Simulation summary

monoclinic ZrO2 with a fluorinated (001) face carrying bridging fluorine at an areal density of 7.5 nm⁻², surface Zr atom (bonded to 4 O and 2 F, and to Cl of the adsorbate; 0.9 Å below the adsorbate-free surface's top heavy atom) beside reacted SiMe3Cl (split into C3H9Si (on O) and Cl (on Zr)), adsorbed at a surface density of 0.93 × 10¹⁴ per cm²; r2SCAN+rVV10 (remark: other products may be lower); length of the shortest zirconium–oxygen bond: 2.05 angstrom; length of the longest zirconium–oxygen bond: 2.31 angstrom; length of the shortest zirconium–fluorine bond: 2.11 angstrom; length of the longest zirconium–fluorine bond: 2.12 angstrom; surface–adsorbate Zr–Cl bond length: 2.45 angstrom